DFT results

BaCo2ThO6 (No. 11) by r²SCAN+U => formation energy -2.5 eV per atom
CaHgSb2 (No. 129) by r2SCAN meta-GGA => density 7.37 g/cm³, energy above competing phases 72 meV/atom, cohesive energy 2.40 eV/atom, states at Fermi level 0.20 per eV per atom